{"compound": "Cs2AcLaSe4", "space_group": "P2/m", "method": "DFT-HSE06", "transverse wave speed c_T in a polycrystalline solid [km/s]": 1.849, "Debye temperature from elastic wave velocities [K]": 182.6}